Calculated properties

With r2SCAN+rVV10 on r2SCAN geometries, we obtain for (111) cleavage through a layer of substitutional W on Cu sites in Cu in #225 (1 W per 4 primitive in-plane unit cells (planar density 4.52 × 10¹⁴ cm⁻²), electrically neutral cell, fracture plane between layers initially 2.06 Å apart) (remark: the same calculation in r2SCAN missed its lab check) a change in the relaxed work of separation per W atom (its segregation energy from the crystal to the new surface, negative if it embrittles) of 0.36 eV and a relative change in the relaxed work of separation (from the pure crystal's) of 7.0 %.